baddeleyite-type hafnia, substitutional tantalum impurity at the hafnium site neighboring a nitrogen interstitial (Ta_{Hf}–N_{i}); HSE06 (remark: Ta_Hf–N_i can rearrange into a lower defect); total spin moment for q = +4 0 Bohr magnetons; total spin moment for q = +3 1 Bohr magnetons; total spin moment for q = +2 0 Bohr magnetons; total spin moment for q = 0 0 Bohr magnetons; total spin moment for q = -3 1 Bohr magnetons